Simulation summary

Mo5Si3 in I4/mcm, 0.2 at.% excess Mo | RPBE + dilute-defect thermodynamics (remark: the same calculation in r2SCAN missed its lab check on diffusion in compounds) | basal-plane apparent activation energy for diffusion by the Mo interstitial mechanism at 300 °C, formation plus migration 6.01 eV | basal-plane apparent activation energy for diffusion by the Si interstitial mechanism at 300 °C, formation plus migration 6.49 eV